Computed values

According to HSE06, the Cuᵢ-La(Hf) complex in m-hafnium oxide (overall spin moment 0 μB when the defect charge is 0, 1 μB when it is -1, metastable arrangement when it is 0) (remark: one charge is never the lowest (negative U); from an extrapolated curve; such values missed their lab check) has a lattice relaxation energy in charge state -1, starting from the relaxed structure of charge state 0 of 1.01 eV and a Huang–Rhys factor on the q = -1 potential energy surface, starting from the q = 0 structure of 28.
At the rev-vdW-DF2 level, the saddle-point configuration for an inward H hop at the Pt(111) surface (Γ_H = 10.6 nm⁻² (5 atoms per cell), only the most weakly bound adatom displaced, between the most stable site 0–2.15 Å deep and the most stable site 2.15–4.3 Å deep) shows a maximum host-atom displacement induced by all H atoms in the cell of 0.13 Å and an energy needed to deform the host lattice to accommodate all H atoms in the cell of 0.46 eV.